First-principles data

methylated amorphous SiO2 (a model of SiOCH), with 2.8 Si-CH3 and 1.4 OH per nm², carrying the product of O-H* + MoOCl4 → O-MoOCl3* + HCl, reaction MoOCl3* + H2 → MoHCl3(OH)*, 1.45 nm² cell, gas at 10 Pa by transition-state theory on HSE06-D3(BJ)//r²SCAN+rVV10 (remark: not checked against measurements; one patch of a glass that a learned potential made; the product can fall back, so it assumes a further step that takes 1 s; the reference surface relaxed to a lower form; the slab may have a lower form; with estimated vibrations) => common logarithm of the net per-site reaction rate in s⁻¹ at 150 °C, competition from other reactions ignored -22.4, common logarithm of the net per-site reaction rate in s⁻¹ at 250 °C, competition from other reactions ignored -17.8, common logarithm of the net per-site reaction rate in s⁻¹ at 350 °C, competition from other reactions ignored -16.4, common logarithm of the net per-site reaction rate in s⁻¹ at 450 °C, competition from other reactions ignored -15.8
amorphous Al2O3 with 7.2×10¹⁴ OH/cm², reaction O-H* + MoOCl4 → O-MoOCl3* + HCl at a full inhibitor layer of (dimethylamino)trimethylsilane (bound by SiMe3(NMe2) + H* → SiC3H9* + C2H7N; 2.7 per nm²), less one molecule per cell,, 1.11 nm² cell, gas at 10 Pa by transition-state theory on HSE06-D3(BJ)//r²SCAN+rVV10 (remark: not checked against measurements; one patch of a glass that a learned potential made; the slab has a lower form; with estimated vibrations) => common logarithm of the net per-site reaction rate in s⁻¹ at 250 °C, competition from other reactions ignored 4.2, common logarithm of the net per-site reaction rate in s⁻¹ at 400 °C, competition from other reactions ignored 4.1, common logarithm of the net per-site reaction rate in s⁻¹ at 550 °C, competition from other reactions ignored 4.0
bare TiN(100) surface, reaction [C4H9S]* + RuCp2 → C5H5* + [C4H9S]Ru(C5H5) (RuCp2 = bis(cyclopentadienyl)ruthenium) at a full inhibitor layer of butanethiol (bound by BuSH → C4H9S* + ½ H2; 5.6 per nm²), less one molecule per cell,, 1.78 nm² cell, gas at 10 Pa by transition-state theory on rev-vdW-DF2//r²SCAN+rVV10 (remark: not checked against measurements; from a constrained structure, not a true saddle; the final products' energy is unknown; the reference layer relaxed to a lower form; with estimated vibrations) => common logarithm of the net per-site reaction rate in s⁻¹ at 150 °C, competition from other reactions ignored -50.0, common logarithm of the net per-site reaction rate in s⁻¹ at 250 °C, competition from other reactions ignored -40.4, common logarithm of the net per-site reaction rate in s⁻¹ at 350 °C, competition from other reactions ignored -33.8
amorphous HfO2 with 6.7×10¹⁴ OH/cm², reaction ZrCp(NMe2)3 → Zr(C5H5)(NMe2)2* + NMe2* (ZrCp(NMe2)3 = (cyclopentadienyl)tris(dimethylamido)zirconium), 1.19 nm² cell, gas at 10 Pa by transition-state theory on ωB97M-V//r²SCAN+rVV10 (remark: r2SCAN+rVV10 missed its lab check on sticking probabilities; a lower path may exist; includes a rearrangement of the surface; one patch of a glass that a learned potential made; the product can fall back, so it assumes a further step that takes 1 s; the saddle may be that of another motion; with estimated vibrations) => common logarithm of the net per-site reaction rate in s⁻¹ at 150 °C, competition from other reactions ignored -16.4, common logarithm of the net per-site reaction rate in s⁻¹ at 250 °C, competition from other reactions ignored -14.5, common logarithm of the net per-site reaction rate in s⁻¹ at 350 °C, competition from other reactions ignored -15.1, common logarithm of the net per-site reaction rate in s⁻¹ at 450 °C, competition from other reactions ignored -15.6
clean ruthenium (0001) surface, reaction Ru(C6H6)(chd) → C12H13Ru* + H* (by C-H scission; Ru(C6H6)(chd) = (benzene)(1,3-cyclohexadiene)ruthenium) at a full inhibitor layer of butanethiol (bound by BuSH → C4H9S* + ½ H2; 5.7 per nm²), 1.57 nm² cell, gas at 10 Pa by transition-state theory on rev-vdW-DF2//r²SCAN+rVV10 (remark: not checked against measurements; a surface atom is drawn up, over an unknown barrier; from a constrained structure, not a true saddle; the final products' energy is unknown; with estimated vibrations) => common logarithm of the net per-site reaction rate in s⁻¹ at 150 °C, competition from other reactions ignored -83.6, common logarithm of the net per-site reaction rate in s⁻¹ at 250 °C, competition from other reactions ignored -67.9, common logarithm of the net per-site reaction rate in s⁻¹ at 350 °C, competition from other reactions ignored -57.2
amorphous Si3N4 with surface densities of 4.3 NH2 and 4.3 NH per nm², reaction [C4H10N]H* + Ru(EtCp)2 → [C4H10N]Ru(EtCp)* + EtCpH (Ru(EtCp)2 = bis(ethylcyclopentadienyl)ruthenium) at a full inhibitor layer of butylamine (bound by BuNH2 → C4H11N*; 1.7 per nm²), less one molecule per cell,, 1.16 nm² cell, gas at 10 Pa by transition-state theory on r²SCAN+rVV10 (remark: not checked against measurements; from a constrained structure, not a true saddle; its edge-sharing tetrahedra may be unusually reactive; one patch of a glass that a learned potential made; the final products' energy is unknown; the slab has a lower form; with estimated vibrations) => common logarithm of the net per-site reaction rate in s⁻¹ at 150 °C, competition from other reactions ignored -46.6, common logarithm of the net per-site reaction rate in s⁻¹ at 250 °C, competition from other reactions ignored -38.0, common logarithm of the net per-site reaction rate in s⁻¹ at 350 °C, competition from other reactions ignored -32.1
bare W(110), reaction Mo(CO)6 → Mo(CO)5* + CO* at a full inhibitor layer of methanesulfonic acid (bound by MeSO3H → CH3SO3* + ½ H2; 6.1 per nm²), 1.48 nm² cell, gas at 10 Pa by transition-state theory on r²SCAN+rVV10 (remark: not checked against measurements; from a constrained structure, not a true saddle; the final products' energy is unknown; with estimated vibrations) => common logarithm of the net per-site reaction rate in s⁻¹ at 150 °C, competition from other reactions ignored -89.0, common logarithm of the net per-site reaction rate in s⁻¹ at 250 °C, competition from other reactions ignored -72.5, common logarithm of the net per-site reaction rate in s⁻¹ at 350 °C, competition from other reactions ignored -61.2
clean molybdenum (110) surface, reaction Hf(NMe2)4 → Hf(NMe2)3* + NMe2* (Hf(NMe2)4 = tetrakis(dimethylamido)hafnium) at a full inhibitor layer of trimethoxy(propyl)silane (bound by Si(nPr)(OMe)3 → SiC5H13O2* + CH2O* + ½ H2; 2.0 per nm²), 1.54 nm² cell, gas at 10 Pa by transition-state theory on r²SCAN+rVV10 (remark: not checked against measurements; an unconfirmed saddle; the inhibitors move aside, over an unknown barrier; the product can fall back, so it assumes a further step that takes 1 s; with estimated vibrations) => common logarithm of the net per-site reaction rate in s⁻¹ at 150 °C, competition from other reactions ignored -15.1, common logarithm of the net per-site reaction rate in s⁻¹ at 250 °C, competition from other reactions ignored -15.9, common logarithm of the net per-site reaction rate in s⁻¹ at 350 °C, competition from other reactions ignored -16.4